Computed values

r2SCAN ΔSCF gives V_{In} in IGZO (InGaZnO4) (space group P2/m) (Ga and Zn ordered in rows, charge -3, on the In site with 6 O at 2.15 to 2.21 Å, atom: In with 6 O at 2.06 to 2.32 Å, 3.2 Å from the defect) (remark: such values missed their lab check, which had only other elements) an indium 3d core-electron binding energy minus its value at the same site in the defect-free lattice of -1.21 eV, an In 3d XPS chemical shift vs. the mean of all indium sites in the defect-free crystal of -1.23 eV, an initial-state term of ΔEB(In 3d) (defective minus perfect crystal, same site) of -1.22 eV and a final-state contribution to the In 3d core-level shift relative to the same site in the perfect crystal of 0.01 eV.